Calculated properties

palmierite-type strontium orthovanadate, -1.5% equibiaxial strain in (0001) by PBEsol → E_strained − E_unstrained 2.958 meV per atom, average in-plane normal stress (+ tensile, − compressive) -2.089 GPa